{"formula": "m-HfO₂", "case": "Mn_Hf, M_tot = 4 μ_B at q = -1, M_tot = 5 μ_B at q = -2", "xc": "r2SCAN meta-GGA", "remark": "such values missed their lab check", "Franck–Condon energy E_FC in final charge state -1, from the ground-state geometry of initial charge state -2 [eV]": 1.21, "S (q = -1, from the q = -2 geometry)": 28, "ħΩ (charge -1, -1/-2 configuration coordinate) [meV]": 38, "Franck–Condon energy E_FC in final charge state -2, from the ground-state geometry of initial charge state -1 [eV]": 1.39, "S (q = -2, from the q = -1 geometry)": 37, "ħΩ (charge -2, -1/-2 configuration coordinate) [meV]": 33}
{"formula": "beta-Si₃N₄", "case": "O_N, N site in a shell of 3 Si, mean radius 1.73 Å, charge states +1 and 0 with net moments of 0 μB and 1 μB respectively", "xc": "DD-r2SCAN", "remark": "one charge is never the lowest (negative U); from an extrapolated curve; such values missed their lab check", "Franck–Condon energy E_FC in final charge state 0, from the ground-state geometry of initial charge state +1 [eV]": 3.04}